Within PET-OMat (a learned potential that was trained on PBE), at its own relaxed structure and not DFT's, TiCoSn (F-43m) is found to have a formation energy of -0.3 eV per atom.